Calculated properties

Formula & Space group & Theory & Interband ε2 (3 eV) & Interband ε2 (5 eV) \\
\hline
SrPtGa2Si & Imm2 & r2SCAN & 14 & 5.9 \\